Q: What does r2SCAN+rVV10 give for K₂Se₃(100) covered by PrMg₂(110) (remark: this method failed a lab check: work of separation)?
A: The work of separation per unit area is 2.50 J m⁻².

Task: estimate the r2SCAN+rVV10 result for Al(001) on In2O3(110) (bixbyite structure).
Answer: interfacial distance 1.85 Å